PBEsol on r²SCAN geometries predicts that dissolved Sb in Ru (P63/mmc) (remark: the same calculation in r2SCAN missed its lab check on differences between solutes) has an equilibrium vacancy-mechanism diffusion activation energy Q, measured from its lowest-energy site of 4.94 eV.